First-principles data

We ran HSE06-D3//r2SCAN+rVV10 on EtSH adsorbed on bare monoclinic HfO2(001) (coverage 0.95 per nm², intact) (remark: not checked against measurements; the surface is metastable, as it has a lower form; at best metastable, as a reacted form is lower in r2SCAN+rVV10) and found that its adsorption energy (negative if bound) is -1.34 eV. When HfI4 adsorbed on bare Si(100), with buckled dimers (p(2×2)) (coverage 0.85 per nm², intact) is calculated with HSE06-D3//r2SCAN+rVV10 (remark: the same calculation in r2SCAN+rVV10 missed its lab check), the adsorption energy (negative if bound) is -2.80 eV. When NH$_3$ on hydroxylated β-Ga$_2$O$_3$(010) (5.8 terminal and 5.8 bridging OH per nm²) (non-dissociative adsorption, θ = 0.73 nm⁻²) is calculated with RPBE-D3//r2SCAN+rVV10 (remark: not checked against measurements), the adsorption energy (negative if bound) is -1.03 eV. We ran rev-vdW-DF2//r2SCAN+rVV10 on HCOOH on Ge(100)-(2×1) with each dimer atom capped by a single H (non-dissociative adsorption, θ = 0.78 nm⁻²) (remark: not checked against measurements) and found that its adsorption energy (negative if bound) is -0.29 eV. We ran RPBE//rev-vdW-DF2 on the cyclo-CH$_2$CH$_2$CH$_2$CH$_2$CH$_2$ adsorption structure on Al$_3$Sc(111) with Al/Sc surface termination (remark: the same calculation in rev-vdW-DF2 missed its lab check) and found that its adsorption energy (negative if bound) is 0.13 eV and its formation energy (against CH4(g) and H2(g)) is 4.23 eV. We ran RPBE//rev-vdW-DF2 on RuO$_4$/RuSi(110) (CsCl-type, Ru/Si-terminated) (remark: the same calculation in rev-vdW-DF2 missed its lab check) and found that its adsorption energy (negative if bound) is -3.15 eV and its formation energy (against Ru(s), H2O(g) and H2(g)) is 2.83 eV. We ran vdW-DF2 on H$_2$ adsorbate on a clean NiAl(110) substrate (non-dissociative adsorption, θ = 1.08 nm⁻²) (remark: the same calculation in r2SCAN+rVV10 missed its lab check) and found that its adsorption energy (negative if bound) is -0.04 eV. When I2/CoSi$_2$(111) (Si-terminated) is calculated with rev-vdW-DF2 (remark: this method missed its lab check; some starts fell apart, so it may be short-lived), the adsorption energy (negative if bound) is -1.12 eV and the formation energy (against HI(g) and H2(g)) is -1.10 eV. When AlMe3 adsorbed on Si0.5Ge0.5(100), with OH on each dimer's Si and H on its Ge, on alternate sides of the row (non-dissociative adsorption, θ = 0.82 nm⁻²) is calculated with ωB97M-V//r2SCAN+rVV10 (remark: not checked against measurements; one random arrangement of the alloy; counts from the monomer, though the vapour can be largely dimers; at best metastable, as a reacted form is lower in r2SCAN+rVV10), the adsorption energy (negative if bound) is -1.44 eV. We ran r2SCAN+rVV10//rev-vdW-DF2 on SiClF3 adsorbed on Si-terminated Mo3Si(110) (remark: the same calculation in rev-vdW-DF2 missed its lab check) and found that its adsorption energy (negative if bound) is -0.33 eV and its formation energy (against HF(g), SiH4(g), HCl(g) and H2(g)) is -5.31 eV. We ran rev-vdW-DF2 on H2 adsorbed on Mo(110) precovered with 1.7 (CH3)3CN per nm² (1.75 nm² cell) (remark: this method missed its lab check on clean surfaces) and found that its adsorption energy (negative if bound) is -0.39 eV. When a single sulfur atom adsorbed on the clean α-Al$_2$O$_3$(0001) surface (θ = 0.73 nm⁻²) is calculated with rev-vdW-DF2//r2SCAN+rVV10 (remark: not checked against measurements), the adsorption energy (negative if bound) is -2.04 eV.